Within DFT-HSE06, a Si_{Hf} center in ordered Hf₀.₅Zr₀.₅O₂ (space group Pc, monoclinic) (polar orthorhombic phase, Hf and Zr in alternate (001) planes, charge +1, spin 1/2, about C1 symmetry, nucleus: Zr with 7 O at 2.03 to 2.27 Å, 3.73 Å from the atom with the most spin) (remark: the isotropic part is numerically unsure by about 3 MHz; the isotropic part lacks core polarization) is found to have an isotropic hyperfine parameter a for zirconium-91 of 2.27 MHz.

Within DD-PBE0 on HSE06 geometries, a Hᵢ center in monoclinic zirconium(IV) oxide (charge 0, spin 1/2, about C1 symmetry, nucleus: Zr with 7 O at 2.08 to 2.26 Å, 3.24 Å from the atom with the most spin) (remark: hardly checked against measurements for such a metal; this charge is never the stable one; much of the isotropic part may be the PAW potential's error; the isotropic part is numerically unsure by about 3 MHz; the orbital term is left out, and may be large; the isotropic part lacks core polarization) is found to have an isotropic hyperfine parameter a for zirconium-91 of 30.1 MHz.